DFT results

Q: What does HSE06 give for a neutral Se vacancy (site 2 of 3) in TaWSSe3 [P-6m2] (36-atom cell, from the pure elements) (remark: doubtful: it includes the strain energy of another functional's geometry)?
A: The E_form is 2.10 eV.

Task: estimate the vdW-DF3-opt2 result for a neutral missing Sn atom (VSn) (site 3 of 3) in PbSnS2 [C2/m, no. 12] (vs. pure elements, 48 atoms/cell) (remark: doubtful: it includes the strain energy of another functional's geometry).
Answer: E_form 1.40 eV

Task: estimate the r2SCAN result for neutral antisite Cu on the In sublattice (CuIn) (12-fold site) in YCuIn5 [P4/mmm, no. 123] (vs. pure elements, 28 atoms/cell) (remark: doubtful).
Answer: E_form 0.56 eV

Q: What does SCAN+rVV10 give for neutral interstitial O (O_i) in VTiTaO6 [P4_2nm, no. 102] (vs. pure elements, 36 atoms/cell) (remark: doubtful: it includes the strain energy of another functional's geometry)?
A: The E_form is 1.23 eV.

Q: What does r2SCAN give for neutral C at an interstitial site (C_i) in CaScSe2 [P4/nmm, no. 129] (vs. pure elements, 32 atoms/cell)?
A: The E_form is 2.08 eV.

Task: estimate the PET-MAD-S 1.6 (machine-learned potential) result for a neutral Ta-on-Sb antisite in Ta5Sb4 [I4/m] (27-atom cell, Sb-rich).
Answer: E_form 2.49 eV

Q: What does HSE06 give for neutral antisite Ca on the In sublattice (CaIn) in CaNi2In2 [I4/mmm, no. 139] (vs. pure elements, 25 atoms/cell) (remark: doubtful: it includes the strain energy of another functional's geometry)?
A: The E_form is 0.59 eV.

Q: What does HSE06 give for a neutral missing S atom (VS) in ordered In1.5Ga0.5S1.5Se1.5 [R3, no. 146] (vs. pure elements, 40 atoms/cell) (remark: doubtful: it includes the strain energy of another functional's geometry)?
A: The E_form is 1.94 eV.